With ωB97M-V/C-PCM//B3LYP-D4, we obtain for aqueous Al-As scission with H3PO4 as the etching species (AlCl2(H2O)-AsH2 cluster for AlAs) (3 extra explicit H2O, [etchant] = 1 M, incoming ligand coordinates to the metal first) (remark: this method missed its lab check; includes the metal's uptake of water; the metal may hold too few waters) a relative free energy of the product complex (PC) at 25 °C, with the sum of the isolated reactants set to zero of -122.6 kJ/mol.
With r2SCAN-D4/SMD//B3LYP-D4, we obtain for the Ga(OH)2(H2O)-PH2 + H2O2 reaction in water (Ga–P bond oxidation, cluster model of GaP) (without extra explicit H₂O, c(etchant) = 1 mol/L, stepwise oxidation route) (remark: this method missed its lab check; includes the metal's uptake of water; the metal may hold too few waters) a relative free energy of the product complex (PC) at 25 °C, with the sum of the isolated reactants set to zero of -352.9 kJ/mol.
Calculations on aqueous Ta-O scission with H3PO4 as the etching species (TaO(OH)2-OTaO(OH)2 cluster for Ta2O5) (2 extra explicit H2O, [etchant] = 1 M, incoming ligand coordinates to the metal first) with ωB97M-V/C-PCM//B3LYP-D4 (remark: this method missed its lab check; includes the metal's uptake of water; the metal may hold too few waters; forms with a further bridge, which can be much lower, were left out) yield a relative free energy of the product complex (PC) at 25 °C, with the sum of the isolated reactants set to zero of -88.8 kJ/mol.
With r2SCAN-D4/SMD//B3LYP-D4, we obtain for the aqueous cleavage of the Sc-O bond of Sc(OH)2(H2O)-OSc(OH)2(H2O) (a cluster model of Sc2O3) by OH⁻ (3 further explicit waters, etchant at 1 mol/L, hydrolysis) (remark: this method missed its lab check; includes the metal's uptake of water; the metal may hold too few waters; forms with a further bridge, which can be much lower, were left out) a relative free energy of the product complex (PC) at 25 °C, with the sum of the isolated reactants set to zero of -63.6 kJ/mol.